DFT results

Crystal; System; Functional; P site-projected magnetic moment inside the PAW augmentation sphere, defect charge 0 [Bohr magnetons]
zincblende zinc(II) selenide; phosphorus substituting for zinc (PZn); DFT (r2SCAN); 0.33